| Formula | Symmetry | System | Theory | Remark | Energy of substitution [eV] |
|---|---|---|---|---|---|
| HfPdAgAl | F-43m | Ge replacing Al, 1 in 8 | DFT (PBEsol) | - | 0.63 |
| B2 VRu | Pm-3m | Mo replacing Ru, 1 in 16 | DFT (PBEsol) | - | -0.58 |
| InGa3PAs3 | P3m1 | Te substituting for P, 1 in 4 | DFT (LDA) | doubtful: it includes the strain energy of another functional's geometry | 0.60 |
| Ru3Rh2CoAl6 | C2/m | Pd replacing Ru (site 1 of 2), 1 in 6 | hybrid DFT (HSE06) | - | -0.65 |